First-principles data

Crystal, Symmetry, Case, Theory, Result
SrCaN, R-3m, (0001) surface, r2SCAN+rVV10, work function 3.44 eV
IrHfSc15Si15O56, C2, -, HSE06 hybrid DFT, calculated band gap E_g 3.41 eV
NaCsSiAs2, Fddd, -, r2SCAN meta-GGA, D_calc 3.69 g/cm^3; energy relative to the most stable decomposition products -15 meV atom⁻¹; E_coh per atom 2.99 eV per atom
Tl2La5, Pnma, -, r2SCAN meta-GGA, magnetic moment 0.06 μB/atom